According to PBEsol, In2Ga3N4Sb (space group R3m) (remark: without LO-TO splitting) has a maximum zone-center phonon frequency (no LO-TO splitting) of 678 1/cm. At the MACE-MPA-0+D3(BJ) (machine-learned potential) level, chalcopyrite copper aluminum ditelluride (-3% biaxial strain in the (100) plane) (remark: without LO-TO splitting) shows a maximum zone-center phonon frequency (no LO-TO splitting) of 317 1/cm. According to r2SCAN, MgHgTe2 (space group P-4m2) (+1% biaxial strain in the (001) plane, other dimensions held) (remark: without LO-TO splitting) has a maximum zone-center phonon frequency (no LO-TO splitting) of 242 1/cm. According to PBEsol, Na4InI5 (space group Immm) (on the lattice of Na4AgI5) (remark: without LO-TO splitting) has a maximum zone-center phonon frequency (no LO-TO splitting) of 174 1/cm. According to r2SCAN+D3(BJ), Zr3S2SeTe3 (space group Cm) (at 6 GPa) (remark: without LO-TO splitting) has a maximum zone-center phonon frequency (no LO-TO splitting) of 330 1/cm. At the PBEsol level, V6IrGa (space group Pm-3) (remark: without LO-TO splitting) shows a maximum zone-center phonon frequency (no LO-TO splitting) of 295 1/cm. According to r2SCAN+D3(BJ), yttrium fluorosulfide (space group Pnma) (-2% biaxial strain in the (001) plane) (remark: without LO-TO splitting) has a maximum zone-center phonon frequency (no LO-TO splitting) of 480 1/cm. At the r2SCAN level, AlGa4P4Sb (space group R3m) (remark: without LO-TO splitting) shows a maximum zone-center phonon frequency (no LO-TO splitting) of 417 1/cm. According to PET-OMAD-S (machine-learned potential), Ti2Al (space group P63/mmc) (remark: without LO-TO splitting) has a maximum zone-center phonon frequency (no LO-TO splitting) of 359 1/cm. At the SevenNet-0 (machine-learned potential) level, Ta7Ir (space group I4/mmm) (remark: without LO-TO splitting) shows a maximum zone-center phonon frequency (no LO-TO splitting) of 123 1/cm. According to r2SCAN, Cu2Sb-type MnAlGe (space group P4/nmm) (+2% uniaxial strain along [001], other dimensions held) (remark: without LO-TO splitting) has a maximum zone-center phonon frequency (no LO-TO splitting) of 323 1/cm. At the HSE12+SOC level, YRu2GeSi (space group I4mm) (remark: without LO-TO splitting) shows a maximum zone-center phonon frequency (no LO-TO splitting) of 407 1/cm. According to LDA, HfTiSn2 (space group P4/mmm) (remark: without LO-TO splitting) has a maximum zone-center phonon frequency (no LO-TO splitting) of 240 1/cm. At the PBEsol level, Ca2TeF2 (space group I4/mmm) (remark: without LO-TO splitting) shows a maximum zone-center phonon frequency (no LO-TO splitting) of 321 1/cm. According to EAM (force field), TaPt (space group Pmma) (remark: doubtful: it relaxed to a cell whose proportions differ from the given one's by over 8%; without LO-TO splitting) has a maximum zone-center phonon frequency (no LO-TO splitting) of 160 1/cm. At the PET-OMat-S (machine-learned potential) level, Cd3HgTe4 (space group R3m) (+1.5% uniaxial strain along [1-100]) (remark: without LO-TO splitting) shows a maximum zone-center phonon frequency (no LO-TO splitting) of 144 1/cm. At the HSE06+D3(BJ) level, Sn2TiTe6 (space group P-3m1) (remark: without LO-TO splitting) shows a maximum zone-center phonon frequency (no LO-TO splitting) of 264 1/cm. At the r2SCAN level, CsRbSbF5 (space group Amm2) (+1.6% biaxial strain in the (100) plane, other dimensions held) (remark: without LO-TO splitting) shows a maximum zone-center phonon frequency (no LO-TO splitting) of 536 1/cm. According to rVV10, Mo3S3Se2Te (space group Cm) (remark: without LO-TO splitting) has a maximum zone-center phonon frequency (no LO-TO splitting) of 399 1/cm. At the r2SCAN level, KTlCd2F4Cl2 (space group I4mm) (at 1 GPa) (remark: without LO-TO splitting) shows a maximum zone-center phonon frequency (no LO-TO splitting) of 443 1/cm. At the PBEsol level, K3LuTa2O8 (space group P-3m1) (remark: without LO-TO splitting) shows a maximum zone-center phonon frequency (no LO-TO splitting) of 907 1/cm. At the SevenNet-0 (machine-learned potential) level, Lu2Ru3Pt (space group R-3m) (remark: without LO-TO splitting) shows a maximum zone-center phonon frequency (no LO-TO splitting) of 297 1/cm. At the LDA level, cubic perovskite calcium stannate (space group Pm-3m) (remark: without LO-TO splitting) shows a maximum zone-center phonon frequency (no LO-TO splitting) of 776 1/cm. At the PBEsol level, C49 titanium disilicide (space group Cmcm) (remark: without LO-TO splitting) shows a maximum zone-center phonon frequency (no LO-TO splitting) of 466 1/cm. At the MACE-MPA-0 (machine-learned potential) level, cubic perovskite BaCrO3 (space group Pm-3m) (remark: not the ground state; without LO-TO splitting) shows a maximum zone-center phonon frequency (no LO-TO splitting) of 361 1/cm. According to PBEsol, Ta2HfSiC4 (space group P3m1) (remark: without LO-TO splitting) has a maximum zone-center phonon frequency (no LO-TO splitting) of 780 1/cm. At the r2SCAN+rVV10 level, Zr3Se3S2Te (space group P1) (remark: without LO-TO splitting) shows a maximum zone-center phonon frequency (no LO-TO splitting) of 302 1/cm. According to CHGNet 0.3.0 (machine-learned potential), MnFe5 (space group F-43m) (at 5 GPa) (remark: without LO-TO splitting) has a maximum zone-center phonon frequency (no LO-TO splitting) of 475 1/cm. According to r2SCAN, YInSc2Al2N6 (space group Cm) (remark: without LO-TO splitting) has a maximum zone-center phonon frequency (no LO-TO splitting) of 689 1/cm. According to PBEsol, InAlS2 (space group C2/c) (remark: without LO-TO splitting) has a maximum zone-center phonon frequency (no LO-TO splitting) of 493 1/cm. According to PBEsol, PtRhAl2 (space group Fm-3m) (remark: without LO-TO splitting) has a maximum zone-center phonon frequency (no LO-TO splitting) of 318 1/cm. According to optB88-vdW, Cd4SeSPo2 (space group I-4) (remark: without LO-TO splitting) has a maximum zone-center phonon frequency (no LO-TO splitting) of 240 1/cm.